crystal & symmetry & case & method & remark & result & experiment \\
\hline
antiperovskite Mn3GaC & Pm-3m & - & PBEsol & - & near-Fermi-level density of states (DOS, window half-width ≈ 0.2 eV) 0.728 states/eV per atom; spin polarization near EF -38.29 %; maximum local spin moment 1.336 μB & ordered moment 1.8 μB (cubic, for Mn, 4.2 K) \\
AgAl & Cmmm & under 5 GPa & LDA & - & near-Fermi-level density of states (DOS, window half-width ≈ 0.2 eV) 0.253 states/eV per atom; average band velocity magnitude at EF 10.39 10⁵ m/s & - \\
CuGeIn2O6 & P-6m2 & - & r2SCAN & doubtful & near-Fermi-level density of states (DOS, window half-width ≈ 0.2 eV) 0.098 states/eV per atom; spin polarization near EF -36.74 % & - \\
AgAuZn2 & Fm-3m & - & PBEsol & - & near-Fermi-level density of states (DOS, window half-width ≈ 0.2 eV) 0.235 states/eV per atom; average band velocity magnitude at EF 14.30 10⁵ m/s; Voigt–Reuss–Hill shear modulus 26.31 GPa; E_Hill 73.95 GPa; elastic tensor component C11 137.6 GPa; elastic tensor component C12 126.9 GPa & - \\